First-principles data

Q: What does r²SCAN give for Bi2 Ca1 Sr1 Zn1 (#36) (remark: doubtful: the gap is so narrow that the bands may be inverted)?
A: The hole effective mass (harmonic mean over directions) is 0.068 m_e.

Q: What does GGA-PBEsol give for Pt2 Si2 Ti1 Zr1 (#160)?
A: The hole effective mass (harmonic mean over directions) is 0.623 m_e, the polycrystalline shear modulus in the Voigt-Reuss-Hill approximation is 69.62 GPa, the E_Hill is 184.1 GPa, the single-crystal elastic constant C11 is 277.0 GPa and the single-crystal elastic constant C12 is 124.0 GPa.

Q: What does optB86b-vdW give for S4 Te1 Zr1 (#10)?
A: The hole effective mass (harmonic mean over directions) is 0.209 m_e.

Task: estimate the GGA-PBEsol result for Au2 K2 S4 Zr1 (#21) (remark: doubtful).
Answer: hole effective mass (harmonic mean over directions) 0.712 m_e

Q: What does r²SCAN give for Sn2InSbTe5 (P21) (remark: doubtful: the k-points may have missed a band edge, or a crossing of bands)?
A: The hole effective mass (harmonic mean over directions) is 0.424 m_e.

Q: What does DFT-LDA give for S2 Se1 Te1 Zn4 (#8)?
A: The hole effective mass (harmonic mean over directions) is 0.317 m_e and the mixing enthalpy with respect to Cm Zn4SeTe3 and Cm Zn4SeS3 is 34.21 meV/atom.

Task: estimate the GGA-PBEsol result for As3 Ca2 Li8 P1 (#6).
Answer: hole effective mass (harmonic mean over directions) 0.336 m_e and mixing enthalpy with respect to R-3m CaLi4P2 and R-3m CaLi4As2 1.756 meV/atom

Task: estimate the HSE12 result for a 2D form of Mn1 O6 Pd2 (#162) (2 layers).
Answer: hole effective mass (harmonic mean over directions) 2.035 m_e and maximum local spin moment 2.875 μ_B

Q: What does r²SCAN give for Sr2TaNO3 (Cmcm) (remark: doubtful)?
A: The hole effective mass (harmonic mean over directions) is 0.470 m_e.

Q: What does PBEsol+D3 give for a 2D form of O7 Se1 Te2 (#31) (1 layer)?
A: The hole effective mass (harmonic mean over directions) is 1.958 m_e.

Q: What does GAM give for Al2 As2 Ga2 P1 Sb1 (#6) (remark: doubtful)?
A: The hole effective mass (harmonic mean over directions) is 0.348 m_e.

Q: What does r²SCAN give for As1 In1 O4 (#141)?
A: The hole effective mass (harmonic mean over directions) is 3.143 m_e.

Q: What does vdW-DF-C09 give for Bi1 Cl1 Se1 (#62)?
A: The hole effective mass (harmonic mean over directions) is 0.870 m_e.

Q: What does GGA-PBEsol give for O5 Sc2 Zn2 (#164)?
A: The hole effective mass (harmonic mean over directions) is 1.284 m_e, the single-crystal elastic constant C11 is 233.7 GPa, the single-crystal elastic constant C12 is 109.9 GPa, the single-crystal elastic constant C13 is 1.46 GPa and the single-crystal elastic constant C33 is 4.22 GPa.

Task: estimate the GGA-PBEsol result for Fe1 Ni1 Sn2 V2 (#122).
Answer: hole effective mass (harmonic mean over directions) 1.330 m_e, polycrystalline shear modulus in the Voigt-Reuss-Hill approximation 56.68 GPa, E_Hill 152.1 GPa, single-crystal elastic constant C11 268.1 GPa and single-crystal elastic constant C12 104.8 GPa

Task: estimate the M06-SX result for Br2 Cl2 Cs2 I2 Sn1 (#69) (remark: doubtful).
Answer: hole effective mass (harmonic mean over directions) 1.014 m_e

Q: What does WC give for Al2 Ca3 O6 (#139)?
A: The hole effective mass (harmonic mean over directions) is 1.008 m_e.

Q: What does GGA-PBEsol give for Hg1 S3 Zn2 (#4) (remark: doubtful: it relaxed to a cell whose proportions differ from the given one's by over 8%)?
A: The hole effective mass (harmonic mean over directions) is 0.334 m_e, the polycrystalline shear modulus in the Voigt-Reuss-Hill approximation is 26.12 GPa, the E_Hill is 69.79 GPa, the Poisson's ratio (Hill) is 0.336 and the longitudinal sound speed in the polycrystalline material is 4.337 km s⁻¹.

Task: estimate the rSCAN result for Ge1 O4 Sr2 (#139) (remark: doubtful).
Answer: hole effective mass (harmonic mean over directions) 1.367 m_e

Task: estimate the r²SCAN result for MgBeSnPbAs4 (I-4).
Answer: hole effective mass (harmonic mean over directions) 0.128 m_e, polycrystalline shear modulus in the Voigt-Reuss-Hill approximation 30.16 GPa, E_Hill 76.88 GPa, single-crystal elastic constant C11 80.53 GPa, single-crystal elastic constant C12 44.77 GPa and single-crystal elastic constant C13 42.63 GPa

Q: What does SCAN+rVV10 give for Mg4ZnCd3Te8 (C2)?
A: The hole effective mass (harmonic mean over directions) is 0.329 m_e.

Q: What does r2SCAN+D3(BJ) give for HfS2 (R-3m)?
A: The hole effective mass (harmonic mean over directions) is 0.777 m_e.

Q: What does r2SCAN+D3(BJ) give for a 2D form of Ga1 In1 Se3 (#11) (4 layers)?
A: The hole effective mass (harmonic mean over directions) is 0.463 m_e.

Task: estimate the rVV10 result for a sheet of BiInSb2Se6 (Cm) (1 layer).
Answer: hole effective mass (harmonic mean over directions) 0.832 m_e

Q: What does mBJ give for MgHgPbSiP4 (I-4)?
A: The hole effective mass (harmonic mean over directions) is 0.421 m_e.

Q: What does HSE12s give for a 2D form of 4H-CdBr2 (1 layer) (remark: doubtful)?
A: The hole effective mass (harmonic mean over directions) is 1.006 m_e.

Task: estimate the r²SCAN result for As1 H4 K4 P3 (#1) (remark: doubtful).
Answer: hole effective mass (harmonic mean over directions) 1.847 m_e

Q: What does GGA-PBEsol give for Cd1 Mg2 O8 Zn5 (#6)?
A: The hole effective mass (harmonic mean over directions) is 0.534 m_e and the mixing enthalpy with respect to Pm Mg3Zn5O8 and Pm Cd3Zn5O8 is 1.148 meV/atom.

Task: estimate the optPBE-vdW result for Br3 Cd1 Cl3 Rb1 Sb1 (#1) (remark: doubtful: it relaxed to a cell whose proportions differ from the given one's by over 8%).
Answer: hole effective mass (harmonic mean over directions) 2.384 m_e and mixing enthalpy with respect to P312 RbCdSbCl6 and P312 RbCdSbBr6 -2.132 meV/atom

Q: What does HSE give for Cd2V2O7 (C2/m)?
A: The hole effective mass (harmonic mean over directions) is 2.000 m_e, the polycrystalline shear modulus in the Voigt-Reuss-Hill approximation is 29.96 GPa, the E_Hill is 81.09 GPa, the Poisson's ratio (Hill) is 0.353, the longitudinal sound speed in the polycrystalline material is 5.316 km s⁻¹ and the isotropic aggregate VS is 2.532 km s⁻¹.

Q: What does DFT-LDA give for Ba1 O3 Pd1 (#186) (remark: doubtful)?
A: The hole effective mass (harmonic mean over directions) is 3.065 m_e.

Q: What does rMS-RPBEl give for Al1 O2 Rb1 (#122)?
A: The hole effective mass (harmonic mean over directions) is 1.857 m_e.